| formula | space group | functional | computed E$_g$^dir [eV] |
|---|---|---|---|
| niobium nitride | I4$_1$md | HSE06@PBE | 1.226 |